Computed values

crystal & symmetry & system & theory & remark & result \\
\hline
AlN & - & Si-vacancy pair (Si_Al–Va_Al), μ_tot(q = -1) = 1 μB, μ_tot(q = -2) = 0 μB, q = -1 in a metastable atomic configuration & DD-r2SCAN & such values missed their lab check & E(q = -1, R_eq of q = -2) − E(q = -1, R_eq of q = -1) 0.83 eV; HR factor, q = -1, starting at the q = -2 geometry 13; energy of the effective phonon mode at charge -1, 1D configuration coordinate for the -1/-2 transition 55 meV; E(q = -2, R_eq of q = -1) − E(q = -2, R_eq of q = -2) 0.89 eV; HR factor, q = -2, starting at the q = -1 geometry 14; energy of the effective phonon mode at charge -2, 1D configuration coordinate for the -1/-2 transition 59 meV \\
amorphous In-Zn oxide (In:Zn = 5:1) & - & In atom (bonded to 5 O; 3.70 Å from the defect) at an O vacancy (charge +2; the missing O was bonded to 3 In; nearest metals In at 2.3 Å, In at 2.4 Å, In at 2.4 Å, In at 3.2 Å and In at 3.5 Å) & LAK on r2SCAN geometries & such values missed their lab check, which had only other elements; a learned potential made the glass & nuclear quadrupole interaction constant C_Q(¹¹⁵In) 203 MHz \\
the reaction H2O* → OH* + H* on Hf/N-terminated HfN(100) & - & - & rev-vdW-DF2 & not checked against measurements & energy of reaction with all species adsorbed separately -1.31 eV \\
α-cristobalite SiO2(101) with 4.9 single silanols per nm² & - & reaction O-Mn(iPr-amd)* + H2O → O-Mn(OH)* + HiPr-amd (co-reactant's ligand exchange; following O-H* + Mn(iPr-amd)2 → O-Mn(iPr-amd)* + HiPr-amd; the grafted Mn is bonded to one O and one OH of the surface; iPr-amd = N,N'-diisopropylacetamidinato), 1.63 nm² cell & transition-state theory on ωB97M-V//r2SCAN+rVV10 & r2SCAN+rVV10 missed its lab check on barriers; a higher saddle may lie on the way; a lower path may exist; the products lie above the transition state; the saddle may be that of another motion & common logarithm of the barrier-crossing frequency per free site, in s⁻¹, from the gas at 1 Torr and 200 °C 4.8; common logarithm of the barrier-crossing frequency per free site, in s⁻¹, from the gas at 1 Torr and 300 °C 4.6; common logarithm of the barrier-crossing frequency per free site, in s⁻¹, from the gas at 1 Torr and 400 °C 4.4; log10(k/s⁻¹) from the adsorbed state at 100 °C 7.3; log10(k/s⁻¹) from the adsorbed state at 200 °C 8.9; log10(k/s⁻¹) from the adsorbed state at 300 °C 9.9 \\
cubic TiC & Fm-3m, no. 225 & neutral vacant Ti site (Va_Ti) & PBEsol on r2SCAN geometries & not checked against measurements; the vacancy reconstructs & formation energy referenced to bulk Ti 5.80 eV \\
F-covered GaN(0001) having three F atoms for each four uppermost Ga & - & ligand transfer F* + Hhfac → hfac* + HF, which hands hfac to a top Ga atom (originally bonded to 3 N and 3 F), surface area of 1.40 nm² per cell & ωB97M-V//r2SCAN+rVV10 & r2SCAN+rVV10 missed its lab check on barriers; a higher saddle may lie on the way; the polar slab has an unscreened field & E_TS relative to the separated reactants -1.62 eV \\
hexagonal Re & P6_3/mmc, no. 194 & isolated 1.91 nm thick (10-10) slab, 16-atomic-layer slab, Re-terminated on both sides with an unrelaxed first interlayer spacing of 0.80 Å & RPBE on rescaled r2SCAN geometries & - & N(E_F) 0.836 states/(eV atom) \\
the reaction Cu(hfac)(vtms)(g) + 1/2 N2H4(g) → Cu(s) + Hhfac(g) + vtms(g) + 1/2 NHNH(g) & - & Hhfac: hexafluoroacetylacetone (enol), hfac: hexafluoroacetylacetonate, vtms: vinyltrimethylsilane, SiC5H12 & rev-vdW-DF2 & this method missed its lab check, putting depositions too far uphill & electronic energy of reaction 0.64 eV; Gibbs reaction energy at 200 °C, all gases at 1 bar each -0.32 eV; Gibbs reaction energy at 300 °C, all gases at 1 bar each -0.50 eV; Gibbs reaction energy at 400 °C, all gases at 1 bar each -0.67 eV \\
dissociation of CHCHCCHCH* into CHCHCCHC* and H* on the Si-terminated HfSi(210) surface (lattice parameters b < c < a) & - & - & optB88-vdW//rev-vdW-DF2 & the same calculation in rev-vdW-DF2 missed its lab check & E_TS − E_IS, with the adsorbed reactant as initial state 1.04 eV \\
cleavage of chlorine from surface-bound Al(CH2CHCH2)Cl2, with Al(CH2CHCH2)Cl and Cl both staying adsorbed, on Ni2Al3(10-11) terminated by aluminum & - & - & harmonic transition-state theory on r2SCAN+rVV10//rev-vdW-DF2 & the same calculation in rev-vdW-DF2 missed its lab check on barriers & log10 of the forward rate coefficient in s⁻¹ at 200 °C 11.7; log10 of the forward rate coefficient in s⁻¹ at 300 °C 11.9; log10 of the forward rate coefficient in s⁻¹ at 400 °C 12.0; log10 of the reverse rate constant in s⁻¹ at 300 °C, per site at unit coverages 7.6; log10 of the reaction probability per gas-surface collision at 300 °C 0.0 \\
tetragonal WSi2 & I4/mmm, no. 139 & vacancy-assisted vanadium migration, substitutional on the W site, paired with a W vacancy, chemical potentials limited by the elemental phases or spontaneous vacancy formation, competing compounds neglected & PBEsol on r2SCAN geometries & the same calculation in r2SCAN missed its lab check; may not be converged with the cell's size; an upper bound; diffusion in real samples may be far faster & activation energy for diffusion including vacancy formation in the tungsten-rich limit 9.99 eV; activation energy for diffusion including vacancy formation in the silicon-rich limit 8.65 eV \\
polar Pca2₁ phase of HfO2 with 6.25 cat.% Y and 6.25 cat.% Nb & - & polar-phase (001) in-plane lattice, ε_∥ = +2%, this phase in its lowest-energy epitaxial orientation, single quasirandom Hf28Y2Nb2O64 supercell & r2SCAN & not checked against measurements & min(a_pc, b_pc, c_pc) 4.990 angstrom; intermediate pseudocubic lattice constant 5.143 angstrom; longest pseudocubic lattice constant 5.363 angstrom \\
monoclinic HfO2 & P2_1/c, no. 14 & Sr-vacancy pair (Sr_Hf–Va_O), charge 0, on the O site with 3 Hf at 2.04 to 2.14 Å, atom: Hf with 6 O at 2.02 to 2.15 Å, 2.3 Å from the defect & PBEsol ΔSCF on r2SCAN geometries & such values missed their lab check, which had only other elements; the frozen core may make Hf's shifts 10 to 20% too large & Hf 4f core-level shift (CLS) referenced to the ideal bulk crystal 0.27 eV \\
InN:O (P6_3mc, N_O = 8.9×10²⁰ cm⁻³, substitutional on 2.78% of the N sublattice) & - & without spin-orbit coupling, periodic arrangement of neutral dopant atoms, undoped bulk r2SCAN cell dimensions & r2SCAN & not checked against measurements & E_V(doped) − E_V(undoped) with the host cores aligned -0.041 eV; VBM spectral weight 95 %; O share of the VB edge 0.4 % \\
the reaction Si2Cl6* → 2 SiCl3* on Ni/Si-terminated NiSi(010) (axes b < a < c) & - & - & RPBE//rev-vdW-DF2 & not checked against measurements & energy of reaction with all species adsorbed separately -1.12 eV \\
cubic Y2O3 & Ia-3 & Si on Y's site, on the Y site with 6 O neighbours at a mean 2.28 Å, net spin 1 μB at charge 0 and 0 μB at charge -1, in a metastable form at charge 0 & HSE06 & it has rearranged away from the named sites; one charge is never the lowest (negative U); the host also self-traps holes; such energies were too low in their lab check & vertical transition energy for radiative hole capture, initial charge state -1 2.30 eV; vertical photoionization energy for hole emission from charge state 0 5.22 eV \\